Computed values

compound & space group & method & result \\
\hline
Al$_{2}$AsBiO$_{6}$ & P$\bar{3}$ & r2SCAN+rVV10 & calculated density 5.42 g cm⁻³; crystal binding energy relative to isolated atoms 5.34 eV atom⁻¹ \\
Y$_{2}$Mn$_{2}$Co$_{15}$ & P6$_{3}$/mmc, No. 194 & r2SCAN & ΔH$_{f}$ -0.09 eV atom⁻¹ \\
Ni$_{5}$O$_{4}$(SO$_{4}$)$_{2}$ & C2/m, No. 12 & r2SCAN+U & mean atomic volume 10.7 Å³/atom \\
AgPdCrF$_{6}$ & R3, No. 146 & r2SCAN+U+rVV10 & mean atomic volume 13.6 Å³/atom \\